formula & symmetry & case & method & volume per atom [Å³ per atom] \\
\hline
Mg3Hf4Zr2 & P-1, #2 & - & GGA-PBEsol & 22.2 \\
InGaSSe & R3m, #160 & (0001)-plane biaxial strain: -1% & PET-OMat-S+D3(BJ) (machine-learned potential) & 24.7 \\